Task: estimate the PBEsol result for a (100)-oriented MnP-type NiSi surface (10.2 Å thick).
Answer: density of electronic states g(E) within roughly 0.2 eV on either side of the Fermi level 0.433 states/eV per atom